formula & symmetry & functional & computed smallest direct gap [eV] \\
\hline
SrGeF6 & Fm-3m & hybrid DFT (HSE06) & 8.678 \\